DFT results

## Cu4Hf3Ge2 (space group P-62m), neutral V_{Ge}, Ge-rich
DFT-r2SCAN results
remark: ends as Cu on Ge's site, 4.2 Å from a vacancy of Cu
ΔM_tot: 0.0 μB

## ordered Hf0.5Zr0.5Au (space group P4mm), neutral V_{Hf}, Hf-rich
DFT-r2SCAN results
remark: ends as Au on Hf's site, 3.3 Å from a vacancy of Au
ΔM_tot: 0.0 μB

## MoRu7 (space group P-6m2), neutral Mo vacancy, Mo-rich
DFT-r2SCAN results
remark: ends as Ru on Mo's site beside a vacancy of Ru
ΔM_tot: 0.0 μB

## ordered ScTiGe0.5Si0.5 (space group P4mm), neutral V_{Sc}, site 1a at 0 0 0, Sc-rich
DFT-r2SCAN results
remark: ends as Ti on Sc's site beside a vacancy of Ti
ΔM_tot: 1.7 μB

## GeV4Se8 (space group I-4m2), neutral Vac_{V}, V-rich
DFT-r2SCAN results
remark: ends as Ge on V's site, 4.4 Å from a vacancy of Ge
ΔM_tot: -3.5 μB

## Cu3Si (space group Pmmn), neutral V_{Si}, Si-rich
DFT-r2SCAN results
remark: ends as Cu on Si's site, 4.5 Å from a vacancy of Cu
ΔM_tot: 0.0 μB

## MnNb8 (space group I4/mmm), neutral V_{Nb}, site 8i at 0.33 0 0, Nb-rich
DFT-r2SCAN results
remark: ends as Mn on Nb's site beside a vacancy of Mn
ΔM_tot: -3.2 μB

## La2CuMnSe5 (space group Cmc21), neutral Cu vacancy, Cu-rich
DFT-r2SCAN results
remark: ends as Mn on Cu's site beside a vacancy of Mn
ΔM_tot: -1.5 μB

## Pd2MgCa2 (space group Immm), neutral V_{Ca}, Ca-rich
DFT-r2SCAN results
remark: ends as Mg on Ca's site beside a vacancy of Mg
ΔM_tot: 0.0 μB

## Al4IrNiCo2 (space group R-3m), neutral V_{Ir}, Ir-rich
DFT-r2SCAN results
remark: ends as Co on Ir's site beside a vacancy of Co
ΔM_tot: 2.1 μB

## IrMnZrHf (space group F-43m), neutral V_{Ir}, Ir-rich
DFT-r2SCAN results
remark: ends as Mn on Ir's site beside a vacancy of Mn
ΔM_tot: 0.0 μB

## Cr5ZrP3 (space group P21/m), neutral V_{Zr}, Zr-rich
DFT-r2SCAN results
remark: ends as Cr on Zr's site beside a vacancy of Cr
ΔM_tot: 5.8 μB